Simulation summary

With rev-vdW-DF2, we obtain for the band of the symmetric Si-Cl stretch of Cl bonded to Si (the higher in wavenumber of 2 such; one mode per cell) at the reacting site after the step O-H* + Si2Cl6 → O-Si(SiCl3)Cl2* + HCl (SiCl3 = trichlorosilyl) on amorphous SiO2 surface model (OH coverage = 4.1 nm⁻²) (1.5 nm² per periodic cell) (remark: such values missed their lab check in r2SCAN+rVV10; one small patch, and a learned potential made the glass; the product may have lower forms; less sure, as it couples to atoms that were held) a harm. freq. of 458 1/cm.

Calculations on the band of the free N-H stretch of hydrogen-bonded NH2 bonded to Si (one mode per cell) at the reacting site before the step N-HfCl(NH2)2* + NH3 → N-Hf(NH2)3* + HCl (earlier: HfCl4 binds at N-H and loses Cl as HCl, then NH3 replaces the grafted group's Cl with NH2, releasing HCl (twice)) on β-Si3N4(0001) with surface densities of 6.0 nm⁻² for NH2 and 6.0 nm⁻² for NH (1.5 nm² per periodic cell) with GGA-PBEsol (remark: such values missed their lab check in r2SCAN+rVV10) yield a harm. freq. of 3472 1/cm.